Computed values

| Crystal | Symmetry | Theory | Valence spin splitting [meV] | Valence spin splitting coefficient α [eV Å] | Conduction spin splitting [meV] | Conduction spin splitting coefficient α [eV Å] |
|---|---|---|---|---|---|---|
| Na$_{8}$Sb$_{2}$S | C2/m | r2SCAN + SOC | 0.00 | 0.00 | 0.00 | 0.00 |